Simulation summary

With revTPSS, we obtain for rutile NbO2 (remark: doubtful: it includes the strain energy of another functional's geometry) a ΔE (vs. I41/a phase) of 30.31 meV/atom.

Calculations on BaWO4 (Cmcm) with DFT-PBEsol (remark: doubtful: two programs disagree under PBEsol) yield a ΔE (vs. I41/a phase) of 59.19 meV/atom.

With DFT-PBEsol, we obtain for HfZrO4 (P21/c) a ΔE (vs. I41/a phase) of 29.69 meV/atom.

With hybrid DFT (HSE06), we obtain for HgWO4 (C2/c) (remark: doubtful: two programs disagree under PBEsol) a ΔE (vs. I41/a phase) of -39.56 meV/atom.